An Al atom (bonded to 5 O at 1.73 to 2.00 Å; 4.1 Å into the amorphous Al2O3 from the electrode's outer plane) in a stack of amorphous Al2O3 MIM capacitor with Pt(111) electrodes was studied in PBEsol ΔSCF on r2SCAN geometries (remark: atoms' shifts narrowly missed their lab check; one small model of the interface; the oxide's binding energies are probably too high), where its core-level Al 2p binding energy (from the Fermi level, calibrated to one measured line) equals 73.30 eV.
An Al atom (bonded to 1 H at 1.68 Å and 3 O at 1.74 to 1.80 Å; bonded to the added H; 2.8 Å into the amorphous Al2O3 from the electrode's outer plane) at H on O's site (1.8 Å into the amorphous Al2O3 from the electrode's outer plane) in a stack of metal-insulator-metal stack (amorphous Al2O3, TiN(001) electrodes, O excess of 5.2 atoms/nm²) was studied in r2SCAN ΔSCF (remark: atoms' shifts narrowly missed their lab check; one small model of the interface; the stack has a lower, rebuilt form; the oxide's binding energies are probably too high), where its core-level Al 2p binding energy (from the Fermi level, calibrated to one measured line) equals 74.31 eV.
An Al atom (bonded to 5 O at 1.77 to 1.97 Å; 5.0 Å into the amorphous Al2O3 from the electrode's outer plane) in a stack of amorphous Al2O3 between Mo(110) electrodes with 6.2 more O per nm² was studied in LAK ΔSCF on r2SCAN geometries (remark: atoms' shifts narrowly missed their lab check; one small model of the interface; the stack has a lower, rebuilt form; the oxide's binding energies are probably too high), where its core-level Al 2p binding energy (from the Fermi level, calibrated to one measured line) equals 75.85 eV.
An Al atom (bonded to 3 O at 1.80 to 1.91 Å, 1 W at 2.65 Å and 1 Al at 2.81 Å; 2.4 Å into the amorphous Al2O3 from the electrode's outer plane) in a stack of amorphous Al2O3 MIM capacitor with W(110) electrodes was studied in PBEsol ΔSCF on r2SCAN geometries (remark: atoms' shifts narrowly missed their lab check; one small model of the interface; the stack has a lower, rebuilt form; the oxide's binding energies are probably too high), where its core-level Al 2p binding energy (from the Fermi level, calibrated to one measured line) equals 73.71 eV.
Within r2SCAN ΔSCF, an Al atom (bonded to 4 O at 1.85 to 1.99 Å; 1.6 Å from the defect's centre; 3.1 Å into the amorphous Al2O3 from the electrode's outer plane) at an O vacancy (2.0 Å into the amorphous Al2O3 from the electrode's outer plane) in a stack of metal-insulator-metal stack (amorphous Al2O3, TaN(001) electrodes, O excess of 4.8 atoms/nm²) (remark: atoms' shifts narrowly missed their lab check; one small model of the interface; the stack has a lower, rebuilt form; a lower structure may be missing; the oxide's binding energies are probably too high) is found to have a core-level Al 2p binding energy (from the Fermi level, calibrated to one measured line) of 73.97 eV.
An Al atom (bonded to 8 Ti at 2.79 to 3.01 Å and 1 Hf at 3.12 Å; in the electrode's outer plane) in a stack of m-phase HfO2(001) contacted on both sides by Ti3AlC(001) was studied in r2SCAN ΔSCF (remark: atoms' shifts narrowly missed their lab check; one small model of the interface; the stack's own moments are left out), where its core-level Al 2p binding energy (from the Fermi level, calibrated to one measured line) equals 72.04 eV.
Within PBEsol ΔSCF on r2SCAN geometries, an added Al atom (bonded to 1 O at 1.87 Å and 10 W at 2.69 to 3.19 Å; in the electrode's outer plane) at Al on W's site (in the electrode's outer plane) in a stack of W(110)/m-HfO2(010)/W(110) (+5.6 O/nm²) (remark: atoms' shifts narrowly missed their lab check; one small model of the interface; the oxide's binding energies are probably too high) is found to have a core-level Al 2p binding energy (from the Fermi level, calibrated to one measured line) of 72.97 eV.